PBE predicts that the (110) facet of orthorhombic ordered Zr0.5Ti0.5Si2 in #22 (6.4 Å thick film) has a work function of 4.05 eV.
HSE06 gives the (11-20) facet of rhombohedral InBNP in #160 (10.2 Å thick film) an ionisation energy of 5.13 eV.
vdW-DF-C09 predicts that a neutral vacancy on the Sr sublattice in rhombohedral strontium disilicide (SrSi2) in #166 (36-atom simulation cell) has a density of states N(E) averaged over approximately E_F ± 0.4 eV of 0.205 states/eV per atom.
LDA predicts that the (11-20) facet of w-boron nitride (12.8 Å thick film) has an ionisation energy of 7.03 eV.
MS2 gives a neutral vacancy on the O sublattice (next to 1 Sc, 1 Ta and 1 Y) in monoclinic YScTa2O8 in #3 (vs. pure elements, 24 atoms/cell) (remark: doubtful: it includes the strain energy of another functional's geometry) a formation enthalpy of 6.93 eV.
PBEsol predicts that the (001) facet of monoclinic Ni3Sn4 in #12 (10.0 Å thick film) has a ⟨d_NN⟩ of 2.535 Å, a slab thickness between the outermost nuclei of 8.109 Å and a smallest interatomic separation of 2.465 Å.
PET-OMAD-S+D3(BJ) (machine-learned potential) gives a Zn-for-Ga substitution in trigonal GaIn2P2As in #156 (1 in every 4 substituted) a ΔE_sub of 0.72 eV.
r2SCAN+rVV10 predicts that Mo4SSeTe6 in P3m1 has a computed gap between the highest occupied and lowest unoccupied levels of 0.048 eV.